Simulation summary

| Formula | Symmetry | System | Functional | V/N [Å3/atom] |
|---|---|---|---|---|
| In4NP3 | P3m1 | - | r²SCAN+SOC | 23.1 |
| In4Al2P5As | P3m1 | -0.8% (0001) biaxial strain | GFN1-xTB (tight binding) | 24.4 |